Simulation summary

PdCrSnO₆ [P4₂nm] by DFT-r2SCAN -> average Bader volume of Pd 10.9 Å³, average Bader volume of Cr 6.9 Å³, average Bader volume of Sn 9.7 Å³, average Bader volume of O 11.5 Å³
GaSe2 [P1] by r2SCAN+rVV10 -> m_e* 0.33 m₀
Ba4GaSn3 [Pmm2] by DFT-r2SCAN -> density of states at the Fermi energy including spin-orbit interaction 0.39 per eV per atom
VNi₆Pt [P-6m2] by DFT-r2SCAN -> ħω_p (intraband, unscreened) 3.58 eV, plasmonic figure of merit −ε′/ε″ at 633 nm 0.37, solar absorptance of an opaque sample 30 %, visible transmittance T_vis at a film thickness of 10 nm 15 %, hyperbolic bandwidth 0.00 eV, absorptive part ε_2 of the interband dielectric function averaged from 800 to 2500 nm 69